optB86b-vdW on r2SCAN geometries run on nickel disilicide [Fm-3m, #225], In in an interstitial position (remark: not checked against measurements; it pushes an atom of Si off its site) finished: dissolution energy of In, referenced to bulk In = 4.63 eV